DFT results

1. tetragonal Mg4 Ni1 Rh1 in I422, neutral Ni$_{Mg}$, calculated in a cell of 24 atoms: PBEsol D(E) averaged from about 0.4 eV below to about 0.4 eV above E$_{F}$ 0.586 states/eV per atom
2. hexagonal Co1 Cu1 Ru2 in P-6m2, (11-20) slab, 5.2-Å-thick slab: HSE06 (remark: doubtful: it includes the strain energy of another functional's geometry) E$_{surf}$ 1.9 J/m2
3. Rh5 V4, (100) surface slab, roughly 8 Å in thickness, a {110} face of the cubic parent, outermost rhodium substituted with iridium: PBEsol D(E) averaged from about 0.2 eV below to about 0.2 eV above E$_{F}$ 1.077 states/eV per atom
4. trigonal As1 Sn2 Te1 in P-3m1, P$_{Te}$ (site 2 of 2), site fraction 1/9: LDA D(E) averaged from about 0.4 eV below to about 0.4 eV above E$_{F}$ 0.469 states/eV per atom
5. La5YAg4 in P4/mmm: PBEsol lowest optical phonon frequency at Γ (imaginary shown as negative) 29.17 cm⁻¹
6. hexagonal close-packed Ni, (10-11) slab, 5.6-Å-thick slab: PBEsol E$_{surf}$ 2.4 J/m2 [observed: Ni (Fm-3m): mean surface energy 1.81 J/m² (solid-vapor, at the melting point)]
7. Ti9In3O2 in P-3m1, neutral O vacancy, 28-atom cell: PBEsol+DMFT highest long-lived on-site d-electron moment in the paramagnetic (PM) phase 0.354 μB, maximum instantaneous local moment of a d shell 1.694 μB
8. triclinic Al9 In1 Sb10 in P1, neutral In$_{Al}$ (site 4 of 9), calculated in a cell of 40 atoms: HISS calculated max. energy gap near E$_{F}$ 1.865 eV, calculated ε(lowest unoccupied) − ε(highest occupied) 1.865 eV
9. triclinic As5 In6 Sb1 in P-1, Ge$_{As}$ (site 2 of 3), site fraction 1/10: r2SCAN D(E) averaged from about 0.4 eV below to about 0.4 eV above E$_{F}$ 0.471 states/eV per atom
10. hexagonal C2 N5 Nb6 Ta1 in P-6m2: PBEsol bulk modulus B 324 GPa
11. cubic O8 Ti1 Zr3 in P-43m, Nb$_{Ti}$, site fraction 1/4: r2SCAN (remark: doubtful: the run may have ended in a false, metastable or unconverged electronic or spin state) average distance from the impurity site to the 4 nearest atoms 1.960 Å
12. monoclinic Hg1 Se2 Te1 in C2/m, nanosheet, 5L: HSE06+D3 calculated electronic band gap 1.1 eV
13. tetragonal Rh8 W1 in I4/mmm, (100) slab, 8.1-Å-thick slab: LDA D(E) averaged from about 0.2 eV below to about 0.2 eV above E$_{F}$ 1.185 states/eV per atom
14. tetragonal Co1 Sb2 Sm1 in P4/nmm, (100) slab, 8.6-Å-thick slab: PBEsol+DMFT highest long-lived on-site d-electron moment in the paramagnetic (PM) phase 0.443 μB, maximum instantaneous local moment of a d shell 1.453 μB, quasiparticle mass enhancement 1/Z 1.448
15. rhombohedral I2 Mg2 Se1 in R-3m, nanosheet, 1-layer slab: rev-vdW-DF2 electron effective mass m* 0.32 m0
16. monoclinic Ni2 Pd1 Sn4 in C2/m, (001) slab, 10.1-Å-thick slab: SG4 WF 4.2 eV